Simulation summary

glassy InGaZnO4, Te_Ga defect, average over sites by HSE06 (remark: this method failed its lab check; a learned potential made the glass; only 3 of 6 sites gave a value; often metastable) → ε(+/0) − Ev 3.70 eV, Ec − ε(+/0) -0.95 eV